Crystal, Space group, System, Method, Remark, Result
pristine hexagonal La2O3(0001), -, "C atom (in C2H6N; bonded to 3 H and N, and to La of the surface; C-N 1.47 Å, C-surface La 3.06 Å) of the adsorbed product of the step Hf(NMe2)4 → Hf(NMe2)3* + NMe2*, surface concentration Γ = 0.83 nm⁻²", PBEsol ΔSCF on r²SCAN+rVV10 geometries, "not checked against measurements; the product may have lower forms; a little less sure, as it converged slowly", "core-level C 1s binding-energy shift (relative to C bonded to 3 H and N in gaseous Hf(NMe2)4, a mean over 8 such atoms) -1.14 eV"
cubic Nb, No. 229, "Cr solute substituting for Nb at the edge dislocation with Burgers vector 1/2⟨111⟩, b = 1/2⟨111⟩, line direction ⟨112⟩, slip plane (110), defect spacing of 8.0 Å along the line", DFT (PBEsol), -, distance from Cr to its nearest atom (at the core) 2.39 Å; Löwdin charge of Cr (at the core) 0.33 e; distance of its best site from the core's centre 0.9 Å; excess Voronoi volume of its best site in the clean core -3.1 %
step NH2* + O* → NH* + OH* on Ni2Al3(10-11) with Al termination, -, -, optB88-vdW//rev-vdW-DF2, not checked against measurements, reaction energy (each species adsorbed separately) 0.73 eV
F GB diffusion in bcc Mo (along the Σ3(112)[1-10] STGB), -, -, RPBE, the same calculation in r2SCAN missed its lab check, "activation energy including any defect formation (along [1-10]) 0.81 eV; activation energy including any defect formation (along [11-1]) 0.92 eV; activation energy in the easiest direction minus the bulk's 0.10 eV; activation energy in the easiest direction minus the bulk's, plus the segregation energy -0.62 eV"
alpha-Al2O3, R-3c, "Ga on Al's site next to interstitial O, charge +1, spin 1/2, about C1 symmetry, nucleus: Ga with 5 O at 1.82 to 2.07 Å, part of the defect, 2.5 Å from the atom with the most spin", HSE06 hybrid DFT, the isotropic part lacks core polarization, isotropic ⁶⁹Ga hyperfine coupling a -11.0 MHz; axial ⁶⁹Ga hyperfine coupling b (A∥ = a + 2b) -0.74 MHz
cubic Al, No. 225, "phosphorus interstitial migration, P_PH3 = P_H2 = 1 bar, hypothetical dilute solution with compound formation suppressed", r²SCAN+rVV10 + harmonic transition-state theory on rescaled r²SCAN geometries and vibrations, not checked against measurements; the barrier differs much at the rougher settings that chose the path, log10 of the permeability in atoms/(m s) (100 °C) -13.0; log10 of the permeability in atoms/(m s) (400 °C) 2.9; log10 of the permeability in atoms/(m s) (800 °C) 10.5
oxygen-vacancy–sulfur complex near the interface of an amorphous HfO2 film on amorphous InGa3Zn2O8, -, 0.2 Å from interface 1 on the amorphous HfO2 side, HISS, one site in one model; includes a wider rearrangement of the stack; a lower structure may be missing; the passivant doesn't stay bonded at the defect; an unsure charge correction; not checked against measurements, binding energy (positive if bound) relative to a free S atom (Fermi level at the VBM of amorphous InGa3Zn2O8) 14.92 eV; binding energy (positive if bound) relative to a free S atom (Fermi level at mid-gap of amorphous InGa3Zn2O8) 7.30 eV
"CH3 adsorbed on the Al(CH3)-precovered (3.2 nm⁻²), Al/Ni-terminated NiAl(110) surface", -, surface cell area 0.94 nm², rev-vdW-DF2, -, net Bader charge on the adsorbate -0.64 e; work function change on adsorption -0.11 eV; highest harmonic wavenumber of the adsorbate 2998 cm-1
an extra Sc atom in organosilicate glass (SiCOH) with one methyl group to each Si, -, mean over cells' lowest sites, PBEsol on r²SCAN geometries, not checked against measurements; the glass is a bond-switching model, transition level above valence band (+2/+1) 1.19 eV; transition level above valence band (+1/0) 4.41 eV
an extra Rh atom in amorphous TiSi2O6, -, "charge 0, mean over cells' lowest sites", r2SCAN meta-GGA, a learned potential made the glass, Bader charge of Rh 0.34 e; net spin moment 1 μB
orthorhombic Si2N2O, No. 36, "fluorine atom occupying an oxygen lattice site complexed with a phosphorus atom occupying a silicon lattice site (FO–PSi), lowest-energy configuration for each charge state", HSE06 hybrid DFT, not checked against measurements, change in formation energy at a hydrostatic volume change of -1.5% (charge 0) 112 meV; change in formation energy at a hydrostatic volume change of +1.5% (charge 0) -106 meV; change in formation energy at -2% biaxial strain in the (001) plane (charge 0) 319 meV; change in formation energy at +2% biaxial strain in the (001) plane (charge 0) -339 meV; change in formation energy at -1% strain under uniaxial stress along [100] (charge 0) 36 meV; change in formation energy at +1% strain under uniaxial stress along [100] (charge 0) -48 meV
bare Ta(110) slab, -, "surface Ta atom (bonded to H and 10 Ta, and to Ge of the adsorbate; 0.1 Å above the adsorbate-free surface's top heavy atom; one of 2 alike) beside reacted GeH4 (split into GeH (on Ta) and 3 × H (on Ta)), surface concentration Γ = 0.81 nm⁻²", RPBE ΔSCF on r²SCAN+rVV10 geometries, "its lab check passed, but had no case like this; other products may be lower", "core-level Ta 4f7/2 binding energy (from the Fermi level, calibrated to one measured line) 21.89 eV; core-level Ta 4f7/2 binding-energy shift (relative to the substrate's own line) 0.32 eV"
C, Fd-3m, "B on C's site next to Mg on C's site, charge 0, Cs but nearly C3v symmetry", HSE06 at r²SCAN's lattice, -, mean distance from B to 3 C neighbours (for the defect's B) 1.518 Å
reaction 5 Ti(CH3)2Cp2(g) + 13 SiH3N(CH3)2(g) → Ti5Si3(s) + 10 cyclo[CH(SiH3)CHCHCHCH](g) + 13 CH3NCH2(g) + 5 C2H4(g) + 16 H2(g), -, -, ωB97M(2) with measured sublimation enthalpies and rev-vdW-DF2's formation energy of the solid, the same calculation in ωB97M-V missed its lab check, reaction enthalpy at 298 K 25.33 eV
antiparallel bilayer of GaSe-type InS on SnSe2 in AbC CbbC stacking, -, "stacking written from the bottom layer up, anion sites capitalized, lattice mismatch fully accommodated by strain", HSE06-D3(BJ) on r²SCAN+rVV10 geometries, "not checked against measurements; sensitive to the layer spacing, which this method didn't relax", energy relative to AbC AccA stacking 120.92 meV per unit cell
O vacancy in the near-interface region of Al-doped HfO2/SiO2 on Si(001), -, "0.8 Å into the amorphous SiO2 from interface 2, the first interface of SiO2 with HfO2, total charge 0, reaction: Si-Si + HF → Si-F + H-Si", RPBE, one path at one site in one model; may include a change elsewhere in the stack; not checked against measurements, forward barrier 0.86 eV; reverse barrier 1.89 eV; reaction energy (final less initial state) -1.03 eV